r²SCAN gives Cd-substituted BP (F-43m, B-site dopant fraction 6.25%, dopant concentration 2.7×10²¹ cm⁻³) (periodically repeated neutral impurity with -43m point symmetry, at the pure host's r2SCAN lattice constants) (remark: not checked against measurements) a mean nearest-neighbour distance of cadmium of 2.303 angstrom, a displacement of the Cd atom from its ideal lattice site of 0.00 angstrom and a mean NN distance d_NN of the replaced atom (undoped host) of 1.964 angstrom.